1. monoclinic FeSc<sub>4</sub>Te(001) surface (space group #15), film 7.6 angstroms in thickness: PBEsol+DMFT largest lasting moment of a d shell in the paramagnet 0.151 μB, largest instantaneous moment of a d shell 1.764 μB, mass enhancement of the quasiparticles 1.034
2. tetragonal Rh<sub>4</sub>FeHfMg<sub>2</sub> (space group #123): PBEsol+DMFT largest lasting moment of a d shell in the paramagnet 2.976 μB, largest instantaneous moment of a d shell 3.101 μB
3. monoclinic Cu<sub>3</sub>Ni (space group #12), neutral oxygen in an interstitial position, cell size N<sub>atoms</sub> = 32: PBEsol+DMFT largest lasting moment of a d shell in the paramagnet 0.278 μB, largest instantaneous moment of a d shell 1.002 μB
4. orthorhombic IrFe<sub>3</sub>(100) surface (space group #59), film 4.0 angstroms in thickness: PBEsol+DMFT largest lasting moment of a d shell in the paramagnet 2.284 μB, largest instantaneous moment of a d shell 2.649 μB
5. tetragonal TiHfGe(001) surface (space group #139), film 22.1 angstroms in thickness: PBEsol+DMFT largest lasting moment of a d shell in the paramagnet 0.329 μB, largest instantaneous moment of a d shell 1.663 μB, mass enhancement of the quasiparticles 1.201
6. orthorhombic Ti<sub>3</sub>Ge (space group #63): PBEsol+DMFT largest lasting moment of a d shell in the paramagnet 0.237 μB, largest instantaneous moment of a d shell 1.669 μB, mass enhancement of the quasiparticles 1.229
7. MnIr2Al4, (0001) film, about 13 Å thick (on the ordered crystal's own axes), with Ga for the outermost Al: PBEsol+DMFT largest lasting moment of a d shell in the paramagnet 3.116 μB, largest instantaneous moment of a d shell 3.335 μB
8. rhombohedral La2MnNiO6 (space group R-3), Co substituting for Ni, 1 in 4: PBEsol+DMFT largest lasting moment of a d shell in the paramagnet 2.968 μB, largest instantaneous moment of a d shell 3.156 μB
9. rhombohedral Fe<sub>3</sub>Mg<sub>2</sub>P (space group #166), indium-for-magnesium substitution, 25% In-doped: PBEsol+DMFT (remark: not the ground state) largest lasting moment of a d shell in the paramagnet 1.235 μB, largest instantaneous moment of a d shell 2.022 μB
10. tetragonal NiPt<sub>9</sub>Ta<sub>2</sub> (space group #123): PBEsol+DMFT largest lasting moment of a d shell in the paramagnet 0.840 μB, largest instantaneous moment of a d shell 1.045 μB
11. quaternary Heusler SnCoRhMn (space group #216): PBEsol+DMFT largest lasting moment of a d shell in the paramagnet 3.756 μB, largest instantaneous moment of a d shell 3.877 μB
12. tetragonal Pd<sub>2</sub>RuTa (space group #123): PBEsol+DMFT largest lasting moment of a d shell in the paramagnet 0.166 μB, largest instantaneous moment of a d shell 1.491 μB
13. tetragonal Ni<sub>3</sub>Fe<sub>2</sub>Mn<sub>5</sub> (space group #123): PBEsol+DMFT largest lasting moment of a d shell in the paramagnet 3.500 μB, largest instantaneous moment of a d shell 3.663 μB
14. Fe5Pd7 (space group C2/m), (100) surface, 6.6 Å film: PBEsol+DMFT largest lasting moment of a d shell in the paramagnet 2.987 μB, largest instantaneous moment of a d shell 3.083 μB
15. Al<sub>3</sub>Rh<sub>2</sub>Ti, (110) film, film thickness ~8 Å, plane indexed on the ordered lattice: PBEsol+DMFT largest lasting moment of a d shell in the paramagnet 0.565 μB, largest instantaneous moment of a d shell 1.737 μB, mass enhancement of the quasiparticles 1.266
16. monoclinic Cr<sub>2</sub>CoSe<sub>4</sub> (space group #12): PBEsol+DMFT largest lasting moment of a d shell in the paramagnet 3.092 μB, largest instantaneous moment of a d shell 3.357 μB
17. cubic Co<sub>5</sub>Se<sub>8</sub>(001) surface (space group #216), film 9.7 angstroms in thickness: PBEsol+DMFT largest lasting moment of a d shell in the paramagnet 0.520 μB, largest instantaneous moment of a d shell 1.574 μB, mass enhancement of the quasiparticles 1.439
18. tetragonal Co<sub>4</sub>LaCaAs<sub>4</sub>(101) surface (space group #123), film 7.4 angstroms in thickness: PBEsol+DMFT largest lasting moment of a d shell in the paramagnet 0.304 μB, largest instantaneous moment of a d shell 1.415 μB, mass enhancement of the quasiparticles 1.379
19. monoclinic RuGdO<sub>4</sub>(001) surface (space group #14), film 3.6 angstroms in thickness: PBEsol+DMFT (remark: not the ground state) largest lasting moment of a d shell in the paramagnet 1.032 μB, largest instantaneous moment of a d shell 1.855 μB, mass enhancement of the quasiparticles 2.572
20. MnZn2O3 (space group Cc), F substituting for O (site 1 of 3), 1 in 18: PBEsol+DMFT largest lasting moment of a d shell in the paramagnet 4.831 μB, largest instantaneous moment of a d shell 4.848 μB
21. cubic AlCoIrV(110) surface (space group #216), film 8.3 angstroms in thickness: PBEsol+DMFT largest lasting moment of a d shell in the paramagnet 0.644 μB, largest instantaneous moment of a d shell 1.963 μB, mass enhancement of the quasiparticles 1.737
22. CoSe (space group R-3m), sheet, 2 layers: PBEsol+DMFT largest lasting moment of a d shell in the paramagnet 0.337 μB, largest instantaneous moment of a d shell 1.528 μB, mass enhancement of the quasiparticles 1.620
23. InGaS3 (space group P61), Mo substituting for Ga, 1 in 6: PBEsol+DMFT largest lasting moment of a d shell in the paramagnet 1.056 μB, largest instantaneous moment of a d shell 1.849 μB
24. hexagonal AuCuO<sub>2</sub>(10-10) surface (space group #194), film 10.3 angstroms in thickness: PBEsol+DMFT largest lasting moment of a d shell in the paramagnet 0.323 μB, largest instantaneous moment of a d shell 0.868 μB, mass enhancement of the quasiparticles 1.523
25. tetragonal Ni<sub>4</sub>Pt<sub>5</sub>Co (space group #123): PBEsol+DMFT largest lasting moment of a d shell in the paramagnet 1.244 μB, largest instantaneous moment of a d shell 1.782 μB, mass enhancement of the quasiparticles 1.930
26. triclinic PtNbS<sub>2</sub>Te<sub>2</sub> (space group #1): PBEsol+DMFT largest lasting moment of a d shell in the paramagnet 0.195 μB, largest instantaneous moment of a d shell 1.705 μB, mass enhancement of the quasiparticles 1.093
27. orthorhombic IrPdTe<sub>3</sub>(010) surface (space group #36), film 10.4 angstroms in thickness: PBEsol+DMFT largest lasting moment of a d shell in the paramagnet 0.032 μB, largest instantaneous moment of a d shell 0.721 μB, mass enhancement of the quasiparticles 1.010
28. monoclinic MnSb<sub>4</sub>Se<sub>7</sub> (space group #12), iodine-for-selenium substitution (next to 1 Mn and 3 Sb), 1/21 substitution: PBEsol+DMFT (remark: not the ground state) largest lasting moment of a d shell in the paramagnet 4.770 μB, largest instantaneous moment of a d shell 4.796 μB
29. tetragonal AlPdFeHf (space group #119): PBEsol+DMFT largest lasting moment of a d shell in the paramagnet 0.769 μB, largest instantaneous moment of a d shell 1.809 μB
30. tetragonal Ni<sub>2</sub>PdCo<sub>3</sub> (space group #123): PBEsol+DMFT largest lasting moment of a d shell in the paramagnet 1.389 μB, largest instantaneous moment of a d shell 1.791 μB, mass enhancement of the quasiparticles 3.314
31. MgNiO2 (space group Pmmm), Fe substituting for Ni, 1 in 8: PBEsol+DMFT largest lasting moment of a d shell in the paramagnet 3.826 μB, largest instantaneous moment of a d shell 3.846 μB
32. kagome-staircase nickel orthovanadate, bismuth-for-nickel substitution (site 1 of 2), 1/6 substitution: PBEsol+DMFT largest lasting moment of a d shell in the paramagnet 1.862 μB, largest instantaneous moment of a d shell 1.904 μB